DFT results

r²SCAN predicts that an In atom (neighbours O at 2.02, 2.12 and 2.14 Å; H at 1.75 Å; nearest metal Zn at 2.97 Å; 1.75 Å from the defect) at an O vacancy holding one H (charge +1; as H on metal; the missing O was bonded to 2 In and 1 Zn; nearest metals In at 2.1 Å, Zn at 2.5 Å, In at 2.6 Å, Zn at 2.9 Å and Zn at 3.7 Å) in a-InGaZnO4 (low density, 4.75 g/cc) (remark: not checked against measurements; a learned potential made the glass; without the cell's charged background, about 0.2 eV higher per unit of positive charge; with the core hole its sign may differ) has an In 1s BE shift (initial state only) vs. mean In BE of the defect-free film of 0.64 eV and a defect-induced initial-state shift in the In 1s binding energy of the same atom of 0.32 eV.
LC-ωPBE-D3(BJ)/SMD//B3LYP-D4 with no outer waters and a literature proton hydration energy predicts that the aqueous equilibrium [SnF2(H2O)] ⇌ [SnF2(OH)]⁻ + H⁺ (remark: the same calculation in ωB97M-V/SMD missed its lab check; the method's mean absolute error on like measurements is 4.1 log units) has a negative base-10 logarithm of the acid dissociation constant at 25 °C of 6.3.
RPBE//rev-vdW-DF2 predicts that the reaction MoF6(g) + 7 SiH2Cl2(g) → MoSi2(s) + 7/2 SiCl4(g) + 3/2 SiF4(g) + 7 H2(g) (remark: this method missed its lab check, putting depositions too far uphill) has an electronic contribution to the reaction energy of -6.86 eV, a Gibbs free energy of reaction at 200 °C and 1 bar partial pressure of each gas of -8.40 eV, a Gibbs free energy of reaction at 300 °C and 1 bar partial pressure of each gas of -8.67 eV and a Gibbs free energy of reaction at 400 °C and 1 bar partial pressure of each gas of -8.95 eV.
rev-vdW-DF2 predicts that adsorbed Mo(OH)F4 on Mo(110) has a shortest molybdenum-molybdenum bond from adsorbate to surface of 2.47 Å, a shortest F–Mo bond length between adsorbate and surface of 2.11 Å, a shortest O–Mo bond length between adsorbate and surface of 2.20 Å, a longest molybdenum-fluorine bond length in the adsorbate of 2.09 Å, an intra-adsorbate Mo–O bond length of 2.26 Å and an intra-adsorbate O–H bond length of 0.98 Å.
optB88-vdW//rev-vdW-DF2 gives adsorbed CH3CHI on Cu(111) (remark: the same calculation in rev-vdW-DF2 missed its lab check) a formation energy E_f with respect to gaseous CH4, HI and H2 of 1.38 eV.
PBE0-D3(BJ)//ωB97X-D3(BJ) predicts that the gas-phase DEA reaction C2H3Cl + e⁻ → CH2CCl⁻ + H (parent molecule: chloroethylene) (remark: not checked against measurements) has a thermochemical threshold at 0 K of 2.94 eV.
ωB97M-V//PBE0-D3(BJ) predicts that the gas-phase reaction WCl5 → WCl4 + Cl (remark: spin-orbit coupling is treated only roughly) has a bond dissociation enthalpy at 298 K of 255.6 kJ mol⁻¹, a ΔG (298 K, 1 bar) of 215 kJ mol⁻¹, a ΔG (500 K, 1 bar) of 188 kJ mol⁻¹ and a ΔG (700 K, 1 bar) of 161 kJ mol⁻¹.
HSE06-D3//r2SCAN+rVV10 predicts that NF3 on bare C-type (bixbyite) Y2O3(111) (coverage 0.52 per nm², intact) (remark: not checked against measurements; at best metastable, as a reacted form is lower in r2SCAN+rVV10) has a ΔE_ads (negative means binding) of -0.37 eV.
ωB97X-D3(BJ) predicts that gaseous ZrOCl2⁻ (doublet, anion of: dichlorooxozirconium) has an ω_harm (mode 1 of 6, numbered by increasing wavenumber) of 18 cm^-1, an ω_harm (mode 2 of 6, numbered by increasing wavenumber) of 85 cm^-1, an ω_harm (mode 3 of 6, numbered by increasing wavenumber) of 182 cm^-1, an ω_harm (mode 4 of 6, numbered by increasing wavenumber) of 297 cm^-1, an ω_harm (mode 5 of 6, numbered by increasing wavenumber) of 357 cm^-1 and an ω_harm (mode 6 of 6, numbered by increasing wavenumber) of 920 cm^-1.
r2SCAN with half a core hole gives an O atom (neighbours Zn at 2.00 Å (which has 4 O), In at 2.10 Å (5 O), In at 2.16 Å (6 O), In at 2.53 Å (6 O)) in amorphous In-Ga-Zn oxide (In:Ga:Zn = 3:1:1) (defect-free, quenched sample 4, 1 eV broadening, energy scale calibrated to ZnO's measured peak) (remark: not checked against measurements; a learned potential made the glass) a σ_peak (O K-edge absorption, 1st of 3 peaks) of 1.26 Mb, an O K-edge XAS intensity at the top of peak 2 of 3 (as a cross section) of 0.93 Mb and an O K-edge XAS peak height (absolute cross section, 3rd of 3 peaks) of 0.59 Mb.
rev-vdW-DF2 gives C on B's site beside P on N's site in free-standing monolayer h-BN (remark: such values missed their lab check) a charge-state transition level (+/0) referenced to the VBM of 1.78 eV, a Fermi-level position of the +1/0 charge-state transition, with the vacuum level as zero of -4.19 eV, a charge-state transition level (0/−) referenced to the VBM of 4.43 eV and a Fermi-level position of the 0/-1 charge-state transition, with the vacuum level as zero of -1.54 eV.
rev-vdW-DF2//r2SCAN+rVV10 gives vinyltrimethylsilane adsorbed on α-cristobalite SiO2(101) with 4.9 single silanols per nm² (coverage 0.61 per nm², intact) (remark: the same calculation in r2SCAN+rVV10 missed its lab check) a ΔE_ads (negative means binding) of -0.56 eV.
HSE gives MnP-type NiSi (space group Pnma) (r2SCAN structure, axes b < a < c) a ballistic conductance per unit area across the (001) plane of 0.510 ×10¹⁵ S/m², a ballistic conductance per unit area across the (100) plane of 0.629 ×10¹⁵ S/m², a ballistic conductance per unit area across the (010) plane of 0.574 ×10¹⁵ S/m², a ballistic conductance per unit area across the (110) plane of 0.611 ×10¹⁵ S/m², a ballistic conductance per unit area across the (101) plane of 0.622 ×10¹⁵ S/m² and a ballistic conductance per unit area across the (011) plane of 0.572 ×10¹⁵ S/m².
B3LYP-D4/C-PCM gives the second transition state in the aqueous cleavage of the Si-H bond of SiH(SiH3)2-H (a cluster model of silicon) by HF with acetic acid (3 further explicit waters, etchant at 1 mol/L, its parts already together, associative path; at this point: Si-H breaks and 2 H transfers) a Si–H_LG distance (LG: leaving group) of 1.752 Å and an imaginary frequency magnitude of 821 cm^-1.
HSE predicts that P_Hf in monoclinic HfO2 (space group P21/c) (charge 0, spin 1/2, about C1 symmetry, nucleus: Hf with 7 O at 2.03 to 2.23 Å, 3.44 Å from the atom with the most spin) (remark: this charge is never the stable one) has a site spin magnetisation (Voronoi-cell integration) of 0.008 electrons, a p-orbital spin population in the atom's PAW sphere of 0.001 electrons and a d contribution to the site's PAW-sphere spin magnetisation of 0.007 electrons.
r2SCAN+rVV10 gives t-ZrO2 (space group P42/nmc) co-doped with 3.12% La and 3.12% Al on cation sites plus 1.56% compensating V_O per O site (stress-free, one quasi-random Zr30LaAlO63 cell) (remark: not checked against measurements) a bulk modulus K (VRH) of 174 GPa and a modulus of rigidity (Hill average) of 65 GPa.